{"formula": "Hf2Zr2Te3Se3S2", "case": "2D sheet", "xc": "HSE06@PBE", "electron affinity (EA) [eV]": 4.72}
{"formula": "Na4ZrCO6", "sg": "C2", "case": "(100) slab, 14.0 Å film", "xc": "PBEsol", "electron affinity (EA) [eV]": 1.45}
{"formula": "lanthanum yttriate", "sg": "P3m1", "case": "(11-20) slab, 7.6 Å film", "xc": "r2SCAN", "electron affinity (EA) [eV]": 0.96}
{"formula": "CdZnS2", "sg": "P3m1", "case": "(11-20) slab, 7.9 Å film", "xc": "PBE0@PBE", "electron affinity (EA) [eV]": 3.30}
{"formula": "CsO3Cl", "sg": "Pmn21", "case": "(100) slab, 9.8 Å film", "xc": "PBE", "electron affinity (EA) [eV]": 1.11}
{"formula": "GeSiO4", "sg": "Cmmm", "case": "(010) surface, 6.1 Å film", "xc": "PBE0@PBE", "electron affinity (EA) [eV]": 4.58}
{"formula": "scrutinyite-type tin(IV) oxide", "case": "(001) slab, 13.1 Å film", "xc": "LAK", "electron affinity (EA) [eV]": 6.40, "experimental value": "SnO2 (P42/mnm): electron affinity 4.9 eV"}
{"formula": "RbF", "sg": "Fm-3m", "case": "(001) surface, 8.2 Å film", "xc": "HSE06@PBE", "electron affinity (EA) [eV]": 0.65}
{"formula": "Mg2SSe", "sg": "P3m1", "case": "(11-20) surface, 4.1 Å film", "xc": "PBEsol", "electron affinity (EA) [eV]": 2.98}
{"formula": "CsLuS2", "sg": "R-3m", "case": "(11-20) slab, 8.1 Å film", "xc": "RPBE", "electron affinity (EA) [eV]": 1.58}
{"formula": "Na2MnCl4", "sg": "Pbam", "case": "(010) slab, 12.0 Å film", "xc": "PBE", "electron affinity (EA) [eV]": 3.61}
{"formula": "TiSiC2", "sg": "P63mc", "case": "(10-10) surface, 5.5 Å film", "xc": "PBE", "electron affinity (EA) [eV]": 2.92}
{"formula": "Ga3P2As", "sg": "P3m1", "case": "(11-20) slab, 7.8 Å film", "xc": "PBEsol+D3", "electron affinity (EA) [eV]": 4.19}
{"formula": "cesium hexachlorostannate(IV)", "sg": "Fm-3m", "case": "(111) slab, 17.3 Å film", "xc": "HSEsol", "electron affinity (EA) [eV]": 3.82}
{"formula": "InAlO3", "sg": "P63/mmc", "case": "(10-10) slab, 5.6 Å film", "xc": "PBEsol", "electron affinity (EA) [eV]": 4.48}
{"formula": "HfSnO4", "sg": "C2/m", "case": "(100) slab, 5.3 Å film", "xc": "r2SCAN", "electron affinity (EA) [eV]": 3.96}
{"formula": "HfGeO4", "sg": "Cmmm", "case": "(100) surface, 6.6 Å film", "xc": "r2SCAN", "electron affinity (EA) [eV]": 6.07}
{"formula": "hafnium zirconate", "sg": "Pc", "case": "(010) slab, 15.9 Å film", "xc": "PBE", "electron affinity (EA) [eV]": 3.42}
{"formula": "Ge3C", "sg": "P3m1", "case": "(11-20) slab, 8.9 Å film", "xc": "PBE+D3", "electron affinity (EA) [eV]": 4.32}
{"formula": "Li2PdH4", "sg": "I4/mmm", "case": "(101) slab, 11.0 Å film", "xc": "LDA", "electron affinity (EA) [eV]": 4.12}
{"formula": "rock-salt BaO", "sg": "Fm-3m", "case": "(001) surface, 13.7 Å film", "xc": "r2SCAN", "electron affinity (EA) [eV]": 0.70, "experimental value": "BaO (Fm-3m): electron affinity 1 eV (single crystal, approximate value, optical)"}
{"formula": "HPbOBr", "sg": "Pnma", "case": "(100) slab, 10.9 Å film", "xc": "HSE06", "electron affinity (EA) [eV]": 3.40}
{"formula": "Cd4SSeTe2", "sg": "Cm", "case": "(010) slab, 8.8 Å film", "xc": "PBEsol", "electron affinity (EA) [eV]": 4.14}
{"formula": "alpha-stannous sulfide", "case": "(110) slab, 3.8 Å film", "xc": "rev-vdW-DF2", "electron affinity (EA) [eV]": 4.40, "experimental value": "SnS (Pnma): electron affinity 3.65 eV (single crystal, 300 K, XPS and IPES)"}